## AgAu (010) in Pmmn, 8.1-Å-thick slab
revPBE results
remark: doubtful
density of states within about 0.2 eV of the Fermi energy: 0.317 states/eV per atom